RbBrCl2 in R-3m was studied in PET-MAD-S 1.6 (machine-learned potential), where its stiffness matrix element C44 equals 6.21 GPa, its polycrystalline Poisson's ratio ν (Hill average) equals 0.293, its longitudinal sound velocity v_l (polycrystalline) equals 2.627 km s⁻¹, its v_t (polycrystal) equals 1.421 km s⁻¹ and its elastic Debye temperature θ_D equals 150.4 K. Na2InGaSe4 in #121 was studied in TM, where its V/N equals 28 A^3/atom. SiSn in #187 ((0001) in-plane biaxial strain of +1.6%) was studied in rSCAN (remark: doubtful: the gap is so narrow that the bands may be crossed or inverted), where its theoretical E_g (direct) equals 0.180 eV. WAlSe4 in #12 was studied in PET-MAD-S 1.6 (machine-learned potential), where its G_H equals 38.39 GPa, its polycrystalline Young's modulus (Hill) equals 94.80 GPa, its polycrystalline Poisson's ratio ν (Hill average) equals 0.235, its longitudinal sound velocity v_l (polycrystalline) equals 4.065 km s⁻¹, its v_t (polycrystal) equals 2.393 km s⁻¹ and its elastic Debye temperature θ_D equals 282.9 K.